{"formula": "diamond cubic Si", "sg": "Fd-3m", "case": "Ta on Si's site, charge -1, spin 1, about Td symmetry, nucleus: Si with 3 Si at 2.34 Å and 1 Ta at 2.49 Å, 2.49 Å from the atom with the most spin, mean of 4 alike", "xc": "r2SCAN on HSE06 geometries", "spin density integrated over the atom's Voronoi cell [electrons]": 0.059}
{"formula": "4H-SiC", "case": "zinc dopant on a silicon site (Zn_Si), 4H polytype, charge -1, spin 1/2, on the hexagonal site of Si, about Cs symmetry, nucleus: Si with 4 C at 1.86 to 1.90 Å, 1.86 Å from the atom with the most spin, mean of 2 alike", "xc": "DD-PBE0 on HSE06 geometries", "spin density integrated over the atom's Voronoi cell [electrons]": 0.006}
{"formula": "monoclinic HfO2", "sg": "P21/c", "case": "manganese dopant on a hafnium site (Mn_Hf), charge -1, spin 2, about C1 symmetry, nucleus: Mn with 6 O at 1.88 to 2.26 Å, part of the defect and with the most spin", "xc": "DD-PBE0 on HSE06 geometries", "spin density integrated over the atom's Voronoi cell [electrons]": 3.832}
{"formula": "cubic diamond (C)", "case": "copper at a substitutional site (Cu_C), charge -1, spin 1, about C2v symmetry, nucleus: Cu with 8 C at 1.76 to 2.49 Å, part of the defect and with the most spin", "xc": "r2SCAN on HSE06 geometries", "spin density integrated over the atom's Voronoi cell [electrons]": 0.582}
{"formula": "low quartz (SiO2)", "case": "hydrogen-carbon pair (H_i–C_Si), charge 0, spin 1/2, about C1 symmetry, nucleus: Si with 4 O at 1.60 to 1.61 Å, 2.93 Å from the atom with the most spin", "xc": "DFT-HSE06", "remark": "this charge is never the stable one", "spin density integrated over the atom's Voronoi cell [electrons]": 0.014, "atomic s spin population ρs (PAW sphere) [electrons]": 0.002, "p-projected spin magnetization within the atom's PAW sphere [electrons]": 0.004, "d-projected spin magnetization within the atom's PAW sphere [electrons]": 0.005}
{"formula": "beta-Si3N4", "sg": "P63/m", "case": "interstitial tantalum (Ta_i), charge +2, spin 3/2, about S6 symmetry, nucleus: Ta with 6 N at 2.37 Å, part of the defect and with the most spin", "xc": "DD-PBE0 on HSE06 geometries", "spin density integrated over the atom's Voronoi cell [electrons]": 2.241}